Computed values

formula	space group	case	method	remark	static dielectric constant κ
Cu2Rb2SSe	No. 38	-	r²SCAN	-	7.1
MgAgCl3 (magnesium silver chloride)	No. 162	+2.4% biaxial strain in the (11-20) plane	r²SCAN	-	7.3
AlGa2PO7	Cm	-	r2SCAN+D4	-	8.1
Al2SnSe	I-42d	on the lattice of Al2SnTe	r²SCAN	doubtful	17.1
MgBi2HfO6 (magnesium bismuth hafnium oxide)	No. 146	-	r2SCAN+D3(BJ)-ATM	-	38.3
Rb2PdS2	Immm	on the lattice of K2PdS2	r²SCAN	-	7.6
ThTl2F6 (thorium thallium fluoride)	No. 189	-	GGA-PBEsol	-	20.2
aluminum thiophosphate	No. 82	-	GGA-PBEsol	-	7.9
MgCaSrAsP	No. 36	-	GGA-PBEsol	doubtful	17.6
intermetallic K3RbAg2Bi2	No. 6	-	GGA-PBEsol	doubtful	13.6
GeSiS4	No. 82	-	GGA-PBEsol	-	8.6
Ca3Ga2O6	I4/mmm	at 6 GPa	GGA-PBEsol	-	36.5